First-principles data

We ran r2SCAN + spin-orbit coupling on monoclinic AgBiCl$_4$ (C2/c, no. 15) and found that its energy separation of the spin-split valence bands is 0.00 meV, its valence-band spin-splitting coefficient α is 0.00 eV Å, its conduction-band spin splitting is 0.00 meV and its conduction-band spin-splitting coefficient α is 0.00 eV Å. When C6H6AgNO4 (P21/c) is calculated with r2SCAN + spin-orbit coupling, the energy separation of the spin-split valence bands is 0.00 meV, the valence-band spin-splitting coefficient α is 0.00 eV Å, the conduction-band spin splitting is 0.00 meV and the conduction-band spin-splitting coefficient α is 0.00 eV Å. We ran r2SCAN + spin-orbit coupling on triclinic MgGaAlTeSe$_3$ (P1, no. 1) and found that its energy separation of the spin-split valence bands is 7 meV, its valence-band spin-splitting coefficient α is 0.12 eV Å, its conduction-band spin splitting is 0.00 meV and its conduction-band spin-splitting coefficient α is 0.14 eV Å. We ran r2SCAN + spin-orbit coupling on tetragonal AgBS$_2$ (I-42d, no. 122) and found that its energy separation of the spin-split valence bands is 13 meV, its conduction-band spin splitting is 0.00 meV and its conduction-band spin-splitting coefficient α is 0.09 eV Å.